crystal	space group	functional	P K-edge XLD [Mb]	Bethe-Salpeter exciton binding energy Eb of the first P 1s absorption peak [eV]
YPS	#62	BSE on r²SCAN	0.51	-0.3
beta-dizirconium oxide phosphate	-	BSE on r²SCAN	0.38	1.0
Cs2PSe5	P-1	BSE on r²SCAN	0.99	0.8
AgCu2PS4	#31	BSE on r²SCAN	0.10	0.5
AgPS3	#12	BSE on r²SCAN	0.98	0.9
Ba3(BO3)P	P63/mmc	BSE on r²SCAN	0.08	-0.9
KPbPS4	#62	BSE on r²SCAN	0.26	0.7
wurtzite-derived Zn2PN3	-	BSE on r²SCAN	0.69	-0.1
Mg2Sn2AsP3	C2	BSE on r²SCAN	0.11	0.6